compound, space group, case, functional, remark, result
orthorhombic PbClI, Pnma, -, rev-vdW-DF2, -, formation energy -1.14 eV/atom
BaSrHgSn, F-43m, -, RPA@r²SCAN, -, formation energy -0.70 eV/atom
tetragonal ordered W1.5Mo1.5Ni, P4mm, sheared by +4.5% between the [001] and [110] axes, MACE-MPA-0 (machine-learned potential), -, energy relative to the unstrained cell 8.705 meV/atom; shear stress 4.273 GPa
rhombohedral K2Li2SrP2, R-3m, -3% equibiaxial strain in (0001), vdW-DF-cx, -, theoretical band gap 0.00 eV
rhombohedral MgGa2Se4, R3m, -, DFT (LDA), -, density of states within about 0.4 eV of the Fermi level 0.324 states/eV per atom
rhombohedral MgTe, R-3m, -, PET-OMAD-S+D3(BJ) (machine-learned potential), -, bulk modulus 28 GPa
cubic Ca2CdSn, Fm-3m, -, WC, -, volume 26.8 Å³/atom
monoclinic Sb7O5F11, C2, under an applied pressure of 7.5 GPa, GW (G0W0 from HSE06), -, theoretical smallest direct gap 5.845 eV
MgZr2Pt9, P4/mmm, -, DFT (PBEsol), -, volume 15.6 Å³/atom
orthorhombic ordered Sn0.4Ge0.6Se0.4Te0.6, Imm2, uniaxial [001] strain of -1.5%, hybrid DFT (HSE06), -, volume 27.7 Å³/atom
MgRhCo2C, P4/mmm, +0.75% biaxial strain in the (001) plane, DFT (r2SCAN), -, net magnetic moment 0.44 μB/atom
monoclinic Mo3PtS7Te, Pm, uniaxial [100] strain of -2.4%, r²SCAN+D3(BJ), "doubtful: the average over energy may be far from the value at the Fermi level itself, and can even change the other way", density of states within about 0.4 eV of the Fermi level 0.131 states/eV per atom
orthorhombic Fe11Si, Cmmm, under an applied pressure of 3 GPa, DFT (PBEsol), -, volume 10.7 Å³/atom
tetragonal SbGaO2Se, P4mm, -, DFT (PBEsol), -, mean electron effective mass 0.28 m_e
tetragonal Na2CdSiS4, I-42m, -, DFT (PBEsol), -, mean electron effective mass 0.26 m_e
tetragonal Rh2CuAl3, P4/mmm, -, SCAN, -, density of states within about 0.2 eV of the Fermi level 0.225 states/eV per atom
CoLa2MnO6, R-3, -, PBEsol+DMFT, -, largest lasting moment of a d shell in the paramagnet 2.968 μB; largest instantaneous moment of a d shell 3.153 μB
orthorhombic Ta2CoAg, Pmm2, lattice parameters set to Mo2CoAg values, optB88-vdW, -, density of states within about 0.2 eV of the Fermi level 0.936 states/eV per atom; mean Fermi velocity 2.962 10⁵ m/s
hexagonal Sr3MnN3, P63/m, -, MS-PBEl, -, density of states within about 0.4 eV of the Fermi level 0.403 states/eV per atom; spin polarisation near the Fermi level 69.98 %; largest spin moment on one atom 1.303 μB
NiAs-type ScTe, P63/mmc, -0.5% equibiaxial strain in (10-10), DFT (r2SCAN), doubtful, mean Fermi velocity 2.976 10⁵ m/s
orthorhombic ordered BeZnS0.5Te1.5, Pmm2, under an applied pressure of 2 GPa, DFT (PBEsol), -, volume 22.0 Å³/atom
tetragonal CuAgSb2N4, I-4, -, DFT (PBEsol), -, theoretical band gap 0.00 eV
monoclinic BaSb3, P21/c, -2.4% equibiaxial strain in (001), hybrid DFT (HSE06), -, theoretical band gap 0.89 eV
Fe3MnNi8, C2/m, -, MACE-MPA-0 (machine-learned potential), without LO-TO splitting, highest zone-center phonon frequency 283 cm-1
orthorhombic Co2Pt2Ni, Imm2, -, PET-OMat-S (machine-learned potential), -, lowest optical phonon at the zone centre (negative if imaginary) 92.84 cm⁻¹
MgZrTe2, P63/mmc, at 2 GPa, DFT (LDA), doubtful: the gap is so narrow that the bands may be inverted, hole mass (harmonic mean over directions) 0.849 m_e
orthorhombic CsAuHgTe2, Cmme, -, MACE-MPA-0 (machine-learned potential), without LO-TO splitting, highest zone-center phonon frequency 186 cm-1
hexagonal ZrRuSi, P-62m, -, r²SCAN+SOC, doubtful: it includes the strain energy of another functional's geometry, formation energy -1.00 eV/atom
Pt4CoAl5, P4/mmm, on the lattice of Rh4CoAl5, hybrid DFT (HSE06), -, theoretical band gap 0.00 eV
monoclinic C28H16N2, C2/c, sheared by +2.4% between the [010] and [001] axes, HSE06+D3(BJ), doubtful, hole mass (harmonic mean over directions) 5.717 m_e
orthorhombic ordered Cs2PdTe1.5Se0.5, Cmc21, "Cm-type order, 50% pairs of dissimilar atoms", r²SCAN+rVV10, -, hole mass (harmonic mean over directions) 1.937 m_e; energy relative to the Pm order 2.371 meV/atom
SnSi5CGe5, P3m1, -, DFT (r2SCAN), -, volume 20.5 Å³/atom